When tetragonal Fe2Co2PtNi in P4/mmm, #123 is calculated with PBEsol, the volume is 12 Å³ per atom.

We ran PET-OMat-S (machine-learned potential) on tetragonal AgCuMnSiTe4 in I-4, #82 and found that its volume is 29 Å³ per atom.

We ran PBEsol+D3 on cubic KCs2P in Fm-3m, #225 and found that its volume is 35 Å³ per atom.

When tetragonal TiSi4C5 in I-4m2, #119 is calculated with PET-OMAD-S (machine-learned potential), the volume is 11 Å³ per atom.